Computed values

hexagonal La₂O₃(0001) hydroxylated to 10.0 OH groups/nm², Cl atom (in AlCl2; bonded to Al; accepting an H bond from O; one of 2 alike) of the adsorbed product of the step O-H* + AlCl3 → O-AlCl2* + HCl, surface coverage 0.83 nm⁻² by r2SCAN+rVV10 (remark: one of several forms of this termination; the surface is metastable, as it has a lower form; the product may have lower forms) -> bond length Cl-Al 2.15 Å, hydrogen-bond length from H to its acceptor (accepted from O) 2.45 Å, height above the adsorbate-free surface's top heavy atom 2.5 Å
hydroxylated monoclinic HfO₂(-111) surface (2.3 terminal OH/nm², 2.3 bridging OH/nm²), Cl atom (bonded to Al, and to Hf of the surface; accepting an H bond from O) of intact adsorbed AlMeCl2, surface coverage 0.76 nm⁻² by r2SCAN+rVV10 (remark: a bond of the surface opens) -> bond length Cl-Al 2.36 Å, bond length Cl-Hf (to the surface) 2.66 Å, hydrogen-bond length from H to its acceptor (accepted from O) 2.25 Å, height above the adsorbate-free surface's top heavy atom 0.6 Å